Calculated properties

non-crystalline HfO2 with 6.7 surface OH groups per square nanometer, reaction O-[C3H9Si]* + Hf(OtBu)4 → O-Hf(OtBu)3* + [C3H9Si]OtBu (Hf(OtBu)4 = tetrakis(tert-butoxo)hafnium) at a full inhibitor layer of (dimethylamino)trimethylsilane (bound by SiMe3(NMe2) + H* → SiC3H9* + C2H7N; 2.5 per nm²), 1.19 nm² cell, gas at 10 Pa
functional: transition-state theory on optB88-vdW//r²SCAN+rVV10
remark: not checked against measurements; crowded by its periodic images; one patch of a glass that a learned potential made; with estimated vibrations
log10 of the rate constant of the reaction from the adsorbed state in s⁻¹ (250 °C): -8.9

bare TiN(100) surface, reaction MoCl5 → MoCl4* + Cl* at a full inhibitor layer of p-toluidine (bound by toluidine → C7H8N* + ½ H2; 5.6 per nm²), less one molecule per cell,, 1.78 nm² cell, gas at 10 Pa
functional: transition-state theory on rev-vdW-DF2//r²SCAN+rVV10
remark: not checked against measurements; each molecule is taken to wait as the bound ion; from a constrained structure, not a true saddle; the adsorbed precursor is ionized, so this holds only at about one per cell; the top may be a constrained point on the way into the layer; with estimated vibrations
log10 of the rate constant of the reaction from the adsorbed state in s⁻¹ (400 °C): -7.2

clean W(110), dimethylbis(methylcyclopentadienyl)hafnium adsorbed on a full inhibitor layer of acetylacetone (enol) (bound by Hacac → C5H7O2* + ½ H2; 2.7 per nm²), 1.48 nm² cell
functional: optB88-vdW//r²SCAN+rVV10
remark: not checked against measurements
molecular adsorption energy (negative if bound): -0.85 eV

α-cristobalite SiO2(101) with 4.9 single silanols per nm², MoCl5 adsorbed on a full inhibitor layer of (dimethylamino)trimethylsilane (bound by SiMe3(NMe2) + H* → SiC3H9* + C2H7N; 2.5 per nm²), less one molecule per cell,, 1.63 nm² cell
functional: HSE06-D3(BJ)//r²SCAN+rVV10
remark: not checked against measurements
molecular adsorption energy (negative if bound): -0.92 eV